{"formula": "monoclinic HfO₂", "case": "In–Nb complex (In_Hf–Nb_Hf), charge -1, spin 1/2, about C1 symmetry, nucleus: Hf with 7 O at 2.05 to 2.25 Å, 3.3 Å from the atom with the most spin", "xc": "HSE", "Voronoi spin population of the atom [electrons]": 0.000, "d-orbital spin population in the atom's PAW sphere [electrons]": -0.001}